Calculated properties

r²SCAN+rVV10 gives monoclinic C₁₃H₉NO₂ (#4) a distance to the convex hull of 192 meV/atom, a cohesive energy per atom of 5.42 eV/atom and a crystal density of 1.50 g cm⁻³.